Formula  Symmetry  Case  Functional  Electron affinity [eV]
ScSnSe2I  I-4m2  (100) surface, 6.8 Å film  BLYP  4.3